Simulation summary

With BEEF-vdW, we obtain for TiRePd5Cu in Immm (remark: doubtful: it includes the strain energy of another functional's geometry) an energy of mixing from Ti2Pd5Cu and Re2Pd5Cu in the I4/mmm structure of -4.186 meV/atom.